G0W0+BSE predicts that tetragonal Li₂BaSiO₄ (I4̄2m, tetragonal) (+1% biaxial strain in the (100) plane) has a median energy of optical excitations of 10.69 eV.
vdW-DF-C09 predicts that trigonal In₂Al₂NAs₃ (P3m1, trigonal) has a density of electronic states g(E) within roughly 0.2 eV on either side of the Fermi level of 0.082 states/eV per atom.